Computed values

Calculations on one Bi atom on free-standing monolayer 1H-WS2 with two neighbouring empty S columns with r2SCAN+rVV10 (remark: not checked against measurements) yield a permeation barrier across the sheet, referenced to the landing site of 4.63 eV. With rev-vdW-DF2 on r2SCAN+rVV10 geometries, we obtain for one Cr atom on free-standing monolayer 1H-MoSe2 with two Se vacancies, one in each face and as close as they can be (remark: not checked against measurements; assumes that the spin changes freely) a permeation barrier across the sheet, referenced to the landing site of 1.50 eV. Calculations on single Nb adatom on a free-standing pristine GaS monolayer with rev-vdW-DF2 on r2SCAN+rVV10 geometries (remark: not checked against measurements; the top is a crossing of two electronic states; a trap on the path costs more to leave; the highest hop lies on one face, not in the crossing; this method shows no barrier at that structure) yield a permeation barrier across the sheet, referenced to the landing site of -0.01 eV. Calculations on lone palladium atom on a free-standing one-layer 1T-HfSe2 membrane with one missing Se atom in the top face with RPBE on r2SCAN+rVV10 geometries (remark: not checked against measurements) yield a top-to-bottom penetration barrier (E_b) from the as-landed adsorbed state of 1.86 eV and a permeation barrier through the sheet from the lower side, relative to the adsorption site where the atom lands of 0.65 eV. Calculations on one Au atom on free-standing pristine monolayer 1H-NbS2 with RPBE on rev-vdW-DF2 geometries (remark: not checked against measurements) yield a permeation barrier across the sheet, referenced to the landing site of 2.93 eV. With rev-vdW-DF2 on r2SCAN+rVV10 geometries, we obtain for one Al atom on free-standing pristine monolayer 1H-MoSe2 (remark: not checked against measurements) a permeation barrier across the sheet, referenced to the landing site of 2.23 eV. Calculations on one Nb atom on free-standing graphene with a six-atom hole (one ring) whose 6 rim atoms each carry one F with r2SCAN+rVV10 (remark: not checked against measurements; a trap on the path costs more to leave) yield a permeation barrier across the sheet, referenced to the landing site of 0.52 eV. Calculations on Fe single atom + V_S(top) + V_S(bottom), nearest pair, in free-standing 1T-PtS2 monolayer with r2SCAN+rVV10 (remark: not checked against measurements; the empty opening is metastable; leaving the opening costs more) yield a permeation barrier across the sheet, referenced to the landing site of 0.89 eV.